Simulation summary

| Formula | Space group | System | Theory | Remark | Result |
|---|---|---|---|---|---|
| rhombohedral Al2AsP | R3m | - | GGA-PBEsol | without LO-TO splitting | top optical phonon 416 cm⁻¹ |
| tetragonal platinum lithium antimonide (PtLiSb3) | I4mm | - | LDA | - | density of states within about 0.2 eV of the Fermi level 0.492 states/eV per atom |
| monoclinic Ge2Si3O10 | C2 | (001) in-plane biaxial strain of -0.5% | GGA-PBE | - | calculated band gap 4.5 eV |
| PdCo5 | P-6m2 | +2.4% biaxial strain in the (11-20) plane | PET-OMat-S (machine-learned potential) | - | energy relative to the unstrained cell 13.63 meV/atom; mean in-plane stress, positive in tension 7.621 GPa |
| rhombohedral indium gallium oxide (InGa3O6) | R3 | +2.4% uniaxial deformation along [0001], cell otherwise fixed | PET-OMAD-S (machine-learned potential) | - | lowest optical phonon at the zone centre (negative if imaginary) 128.4 cm⁻¹ |
| BiSbTe3 | C2 | - | PET-OMAD-S (machine-learned potential) | - | lowest optical phonon at the zone centre (negative if imaginary) 32.03 cm⁻¹ |
| As | R-3m | - | r²SCAN | - | density of states within about 0.2 eV of the Fermi level 0.392 states/eV per atom; mean Fermi velocity 16.56 10⁵ m/s |
| Pb2SnTiO6 | Pmm2 | - | GGA-PBE | without LO-TO splitting | top optical phonon 771 cm⁻¹ |
| tetragonal HfZrTiGeO8 | I-4 | (001) in-plane biaxial strain of +3% | PET-OMAD-S (machine-learned potential) | - | volume 11 Å³ per atom |
| Sn5Cu3O8 | P4mm | -2.25% biaxial strain in the (001) plane | rev-vdW-DF2 | - | calculated band gap 0.0 eV |
| K5NBr2 | P4/mmm | at 0.5 GPa | GGA-PBE | doubtful | density of states within about 0.2 eV of the Fermi level 0.174 states/eV per atom |
| B2 MgLu | - | - | PET-OMat-S (machine-learned potential) | without LO-TO splitting | top optical phonon 215 cm⁻¹ |
| hexagonal La2O3 | - | ε_[1-100] = -0.75%, uniaxial | GGA-PBEsol | - | energy relative to the unstrained cell 0.277 meV/atom; uniaxial stress, positive in tension -0.729 GPa |
| orthorhombic PbSnSSe | Amm2 | 6 GPa | GGA-PBEsol | - | calculated smallest direct gap 0.358 eV |
| WMo3S4Se4 | P3m1 | -2% biaxial strain in the (0001) plane | MACE-MPA-0+D3(BJ) (machine-learned potential) | - | volume 18 Å³ per atom |
| trigonal indium gallium aluminum phosphide (InGaAlP3) | P3m1 | - | GGA-PBEsol | - | bulk modulus 78 GPa |